First-principles data

We ran r²SCAN on an In atom (bonded to 5 O; to 4 O without the defect; 3.90 Å from the defect) at an O vacancy holding one H (charge +1; as H on metal; the missing O was bonded to 4 In; nearest metals In at 2.0 Å, In at 2.1 Å, In at 2.2 Å, In at 2.8 Å and In at 3.7 Å) in amorphous In-Ga-Zn oxide (In:Ga:Zn = 4:1:1) (remark: such values missed their lab check, which had only other elements; a learned potential made the glass) and found that its ¹¹⁵In NQCC (C_Q) is -311 MHz and its η (EFG) is 0.26.
We ran HSE06 on r²SCAN geometries on an In atom (bonded to 5 O and 1 H; to 6 O without the defect; 2.06 Å from the defect) at interstitial H (charge -1; as H on metal; nearest metals In at 1.8 Å, In at 2.1 Å, Ga at 3.3 Å, Zn at 3.4 Å and In at 3.6 Å) in amorphous oxide with a metal composition of In:Ga:Zn = 2:2:1 (remark: such values missed their lab check, which had only other elements; a learned potential made the glass; usually not the lowest form at this charge) and found that its ¹¹⁵In NQCC (C_Q) is -144 MHz.
We ran LAK on r²SCAN geometries on an In atom (bonded to 5 O; 2.81 Å from the defect) at interstitial H (charge -1; as a hydroxyl; nearest metals In at 2.5 Å, In at 2.6 Å, In at 2.8 Å, In at 2.8 Å and Zn at 3.4 Å) in amorphous In-Ga-Zn oxide (In:Ga:Zn = 10:1:1) (remark: such values missed their lab check, which had only other elements; a learned potential made the glass; it may ionize in a larger cell; metals trap two of the electrons, and in HSE06 such forms are almost never as stable as charge +1) and found that its ¹¹⁵In NQCC (C_Q) is -341 MHz.
We ran r²SCAN on an In atom (bonded to 5 O at 2.10 to 2.23 Å) in amorphous InGaZnO4 (cooled at 270 K/ps) (defect-free, quenched sample 4) (remark: such values missed their lab check, which had only other elements; a learned potential made the glass) and found that its ¹¹⁵In NQCC (C_Q) is -64 MHz and its η (EFG) is 0.41.
We ran LAK on r²SCAN geometries on an In atom (bonded to 6 O; 3.55 Å from the defect) at interstitial H (charge +1; as a hydroxyl; nearest metals In at 2.7 Å, In at 2.8 Å, In at 2.8 Å, Ga at 3.0 Å and In at 3.2 Å) in amorphous In-Ga oxide (In:Ga = 3:1) (remark: such values missed their lab check, which had only other elements; a learned potential made the glass; includes a lasting rearrangement of the glass) and found that its ¹¹⁵In NQCC (C_Q) is -140 MHz.
We ran r²SCAN on an In atom (bonded to 6 O; 3.06 Å from the defect) at interstitial H (charge +1; as a hydroxyl; nearest metals Zn at 2.4 Å, Ga at 2.5 Å, In at 2.6 Å, In at 2.7 Å and In at 2.7 Å) in amorphous oxide with a metal composition of In:Ga:Zn = 2:1:1 (remark: such values missed their lab check, which had only other elements; a learned potential made the glass; the sign means little, as η is near 1) and found that its ¹¹⁵In NQCC (C_Q) is 178 MHz and its η (EFG) is 0.91.
When an In atom (bonded to 5 O; 4.00 Å from the defect) at interstitial H (charge -1; as H on metal; nearest metals In at 2.0 Å, In at 2.0 Å, Zn at 2.4 Å, Zn at 2.8 Å and In at 3.6 Å) in amorphous In-Ga-Zn oxide (In:Ga:Zn = 5:1:3) is calculated with LAK on r²SCAN geometries (remark: such values missed their lab check, which had only other elements; a learned potential made the glass; usually not the lowest form at this charge; the sign means little, as η is near 1), the ¹¹⁵In NQCC (C_Q) is -171 MHz.
We ran LAK on r²SCAN geometries on an In atom (bonded to 5 O; to 6 O without the defect; 2.59 Å from the defect) at an O vacancy (charge 0; the missing O was bonded to 2 In and 2 Zn; nearest metals In at 1.5 Å, Zn at 1.9 Å, In at 2.6 Å, Zn at 3.0 Å and Zn at 3.0 Å) in In-Zn-O in the amorphous phase (In:Zn at. ratio 1:2) (remark: such values missed their lab check, which had only other elements; a learned potential made the glass) and found that its ¹¹⁵In NQCC (C_Q) is -262 MHz.
We ran LAK on r²SCAN geometries on an In atom (neighbours O at 2.11, 2.14, 2.15, 2.22, 2.31 and 2.44 Å; nearest metal Ga at 3.03 Å; 2.78 Å from the defect) at interstitial H (charge +1; as a hydroxyl; nearest metals In at 2.6 Å, In at 2.7 Å, In at 2.8 Å, Ga at 2.8 Å and In at 2.9 Å) in amorphous In-Ga-Zn oxide (In:Ga:Zn = 3:1:2) (remark: such values missed their lab check, which had only other elements; a learned potential made the glass) and found that its ¹¹⁵In NQCC (C_Q) is -236 MHz and its η (EFG) is 0.17.
When an In atom (bonded to 5 O at 2.06 to 2.22 Å) in amorphous In-Ga-Zn oxide (In:Ga:Zn = 5:1:6) (defect-free, quenched sample 1) is calculated with r²SCAN (remark: such values missed their lab check, which had only other elements; a learned potential made the glass), the ¹¹⁵In NQCC (C_Q) is -238 MHz and the η (EFG) is 0.54.
When an In atom (bonded to 6 O; 2.69 Å from the defect) at interstitial H (charge +1; as a hydroxyl; nearest metals In at 2.5 Å, In at 2.7 Å, In at 2.7 Å, Zn at 2.8 Å and Zn at 2.9 Å) in In-Zn-O in the amorphous phase (In:Zn at. ratio 1:1) is calculated with HSE06 on r²SCAN geometries (remark: such values missed their lab check, which had only other elements; a learned potential made the glass; includes a lasting rearrangement of the glass; the sign means little, as η is near 1), the ¹¹⁵In NQCC (C_Q) is 163 MHz.
We ran HSE06 on r²SCAN geometries on an In atom (bonded to 5 O; 3.75 Å from the defect) at an O vacancy holding one H (charge -1; as H on metal; the missing O was bonded to 3 In; nearest metals In at 1.8 Å, In at 1.9 Å, In at 2.2 Å, In at 3.5 Å and In at 3.5 Å) in In2O3 (amorphous) (remark: such values missed their lab check, which had only other elements; a learned potential made the glass; it may ionize in a larger cell; metals trap two of the electrons, and in HSE06 such forms are almost never as stable as charge +1) and found that its ¹¹⁵In NQCC (C_Q) is -399 MHz.
When an In atom (with a share of the trapped electrons; neighbours O at 2.08, 2.14, 2.23 and 2.28 Å; nearest metal In at 2.76 Å; 2.11 Å from the defect) at an O vacancy holding one H (charge -1; as H on metal; the missing O was bonded to 2 In and 1 Zn; nearest metals In at 1.6 Å, In at 2.1 Å, In at 2.2 Å, Zn at 2.6 Å and Zn at 3.1 Å) in amorphous oxide with a metal composition of In:Ga:Zn = 3:1:1 is calculated with LAK on r²SCAN geometries (remark: such values missed their lab check, which had only other elements; a learned potential made the glass; it may ionize in a larger cell; metals trap two of the electrons, and in HSE06 such forms are almost never as stable as charge +1), the ¹¹⁵In NQCC (C_Q) is -255 MHz and the η (EFG) is 0.06.
When an In atom (bonded to 6 O at 2.13 to 2.31 Å) in In-Zn-O in the amorphous phase (In:Zn at. ratio 5:1) (melt-quench model no. 1, without defects) is calculated with r²SCAN with semicore states (remark: such values missed their lab check, which had only other elements; a learned potential made the glass), the ¹¹⁵In NQCC (C_Q) is -35 MHz.
We ran HSE06 on r²SCAN geometries on an In atom (bonded to 6 O; 2.26 Å from the defect) at an O vacancy (charge +2; the missing O was bonded to 3 In and 1 Zn; nearest metals Zn at 1.9 Å, In at 2.3 Å, In at 2.6 Å, In at 2.7 Å and In at 3.2 Å) in In-Zn-O in the amorphous phase (In:Zn at. ratio 2:1) (remark: such values missed their lab check, which had only other elements; a learned potential made the glass) and found that its ¹¹⁵In NQCC (C_Q) is 262 MHz.
When an In atom (bonded to 6 O; 2.75 Å from the defect) at an O vacancy holding two H (charge +2; as one H on metal and a hydroxyl; the missing O was bonded to 3 In; nearest metals In at 2.0 Å, In at 2.2 Å, In at 2.2 Å, Ga at 3.0 Å and Zn at 3.1 Å) in amorphous oxide with a metal composition of In:Ga:Zn = 4:2:3 is calculated with LAK on r²SCAN geometries (remark: such values missed their lab check, which had only other elements; a learned potential made the glass; the sign means little, as η is near 1), the ¹¹⁵In NQCC (C_Q) is 199 MHz.
When an In atom (neighbours O at 2.11, 2.13, 2.15 and 2.19 Å; H at 1.83 Å; nearest metal Ga at 3.09 Å; 1.83 Å from the defect) at an O vacancy holding one H (charge +1; as H on metal; the missing O was bonded to 1 In and 3 Ga; nearest metals Ga at 2.1 Å, Ga at 2.1 Å, In at 2.2 Å, Ga at 2.4 Å and Ga at 3.2 Å) in In-Ga-O in the amorphous phase (In:Ga at. ratio 1:2) is calculated with LAK on r²SCAN geometries (remark: such values missed their lab check, which had only other elements; a learned potential made the glass), the ¹¹⁵In NQCC (C_Q) is 272 MHz and the η (EFG) is 0.34.
We ran HSE06 on r²SCAN geometries on an In atom (bonded to 5 O at 2.03 to 2.22 Å) in amorphous oxide with a metal composition of In:Ga:Zn = 1:1:2 (melt-quench model no. 3, without defects) (remark: such values missed their lab check, which had only other elements; a learned potential made the glass) and found that its ¹¹⁵In NQCC (C_Q) is 369 MHz.
When an In atom (bonded to 5 O; to 6 O without the defect; 2.58 Å from the defect) at an O vacancy holding one H (charge -1; as H on metal; the missing O was bonded to 3 Ga; nearest metals In at 1.6 Å, Zn at 1.7 Å, In at 2.6 Å, Ga at 2.7 Å and Zn at 3.9 Å) in amorphous oxide with a metal composition of In:Ga:Zn = 1:2:1 is calculated with LAK on r²SCAN geometries (remark: such values missed their lab check, which had only other elements; a learned potential made the glass; metals trap two of the electrons, and in HSE06 such forms are almost never as stable as charge +1), the ¹¹⁵In NQCC (C_Q) is 141 MHz.
We ran HSE06 on r²SCAN geometries on an In atom (bonded to 4 O; to 5 O without the defect; 2.40 Å from the defect) at an O vacancy holding one H (charge +1; as H on metal; the missing O was bonded to 1 In, 1 Ga and 1 Zn; nearest metals Ga at 1.6 Å, Zn at 2.0 Å, In at 2.4 Å, Zn at 3.5 Å and Zn at 3.7 Å) in amorphous oxide with a metal composition of In:Ga:Zn = 2:1:2 (remark: such values missed their lab check, which had only other elements; a learned potential made the glass) and found that its ¹¹⁵In NQCC (C_Q) is 283 MHz.
When an In atom (bonded to 5 O; to 6 O without the defect; 2.42 Å from the defect) at an O vacancy holding one H (charge +1; as H on metal; the missing O was bonded to 1 In and 3 Zn; nearest metals Zn at 2.0 Å, Zn at 2.0 Å, In at 2.4 Å, Zn at 2.4 Å and Zn at 3.2 Å) in amorphous In-Zn oxide (In:Zn = 1:3) is calculated with r²SCAN (remark: such values missed their lab check, which had only other elements; a learned potential made the glass), the ¹¹⁵In NQCC (C_Q) is 309 MHz and the η (EFG) is 0.03.